| formula | system | method | remark | Hill bulk modulus [GPa] | Hill shear modulus [GPa] |
|---|---|---|---|---|---|
| polar orthorhombic (Pca21) ZrO2 with Y on 12.5% of the cation sites and compensating vacancies on 3.12% of the O sites, with the dopants clustered on neighbouring sites | stress-free, Zr28Y4O62 cell | r2SCAN+rVV10 | not checked against measurements; the polar phase is strongly distorted | 209 | 90 |
| polar orthorhombic (Pca21) ZrO2 with Ga on 12.5% of the cation sites and F on 6.25% of the anion sites | stress-free, one quasi-random Zr28Ga4O60F4 cell | LDA | not checked against measurements; uncertain, as one strain is very soft | 198 | 84 |
| t-phase Hf0.5Zr0.5O2 (space group P42/nmc) with 6.25 cation% Y and 6.25 cation% Ta | zero pressure, one Hf14Zr14Y2Ta2O64 SQS | r2SCAN+rVV10 | not checked against measurements | 181 | 59 |
| tetragonal (P42/nmc) ZrO2 with Sn on 3.12% of the cation sites and uncompensated vacancies on 3.12% of the O sites | stress-free, one quasi-random Zr31SnO62 cell | r2SCAN+rVV10 | not checked against measurements | 185 | 62 |
| Ni-doped tetragonal (P42/nmc) HfO2 with Ni on 9.38% of cation sites and compensating vacancies on 4.69% of O sites | zero pressure, one Hf29Ni3O61 SQS | r2SCAN+rVV10 | not checked against measurements; the tetragonal cell is distorted, and is tetragonal only on average | 224 | 100 |
| P21/c HfO2 with 6.25% of the cations replaced by Be, charge-balanced by O vacancies at 3.12% site concentration | zero pressure, one Hf30Be2O62 SQS | r2SCAN+rVV10 | not checked against measurements | 200 | 94 |
| P21/c ZrO2 co-doped with 6.25% Al and 3.12% Ge on the cation sublattice, charge-compensated by vacancies on 1.56% of O sites | zero pressure, one Zr29Al2GeO63 SQS | r2SCAN+rVV10 | not checked against measurements | 205 | 84 |
| Pb-substituted polar orthorhombic Hf0.5Zr0.5O2 with Pb on 3.12% of cation sites and 1.56% of the O sites vacant to compensate it | zero pressure, one Zr16Hf15PbO63 SQS | r2SCAN+rVV10 | not checked against measurements | 205 | 108 |
| HfO2 in the polar orthorhombic Pca2_1 structure with La replacing 6.25% and Sc replacing 6.25% of the cations, charge-balanced by vacancies on 3.12% of the O sites | zero pressure, one Hf28La2Sc2O62 SQS | r2SCAN+rVV10 | not checked against measurements | 201 | 102 |
| monoclinic (P21/c) ZrO2 with Gd on 12.5% of the cation sites, Ce on 6.25% of the cation sites and compensating vacancies on 3.12% of the O sites | stress-free, one quasi-random Zr26Gd4Ce2O62 cell | r2SCAN+rVV10 | not checked against measurements | 175 | 75 |
| tin-doped tetragonal ZrO2 (P42/nmc) with 6.25% of cation sites taken by Sn and 1.56% of O sites empty without charge compensation | zero pressure, one Zr30Sn2O63 SQS | r2SCAN+rVV10 | not checked against measurements | 183 | 65 |
| polar orthorhombic (Pca21) HfO2 with Zr on 75% of the cation sites, with the dopants filling adjacent cation planes in turn, normal to the polar phase's a axis | stress-free, Zr24Hf8O64 cell | r²SCAN | not checked against measurements | 210 | 110 |